| Crystal | Case | Functional | Remark | Result |
|---|---|---|---|---|
| SiOCN glass (H atomic fraction 11%, model stoichiometry Si$_{40}$O$_{40}$N$_{18}$C$_{10}$H$_{14}$) | reaction Si-O + H2S → Si-SH + H-O of one molecule with one Si-O bond, a single typical 1.62 Å bond between the attacked Si (bound to 3 O, 1 N) and the leaving O (bound to 2 Si, bond angle 120°) | PBE0-D3(BJ) on r2SCAN+rVV10 geometries | the glass is a bond-switching model | calculated gamma-point energy gap of the simulation cell before exposure to the molecule 6.67 eV; calculated zone-center band gap of the supercell with the intact molecule next to the reaction site 6.25 eV |
| Y_i in amorphous Ta$_3$N$_5$ | charge state +3, averaged over cells | r²SCAN | not checked against measurements; a learned potential made the glass; a lower path may be missing | diffusion barrier for 10 Å of travel starting at the global-minimum site 4.76 eV |